La4RhCu3 [Pmm2]; HSEsol; average volume per atom: 24.3 Å³/atom
triclinic C<sub>12</sub>H<sub>11</sub>Cl<sub>3</sub>CoN<sub>6</sub> [P-1], at 2 GPa; HSE06+D3(BJ); calculated band gap E<sub>g</sub>: 3.68 eV
rhombohedral NiRhF<sub>6</sub> [R-3]; PET-OMat-S (machine-learned potential); average volume per atom: 12.6 Å³/atom
tetragonal ZrNb<sub>5</sub>Ir<sub>2</sub> [P-4m2]; DFT-r2SCAN; mean density of states in a window of roughly ±0.2 eV centred on E<sub>F</sub>: 0.544 states/eV per atom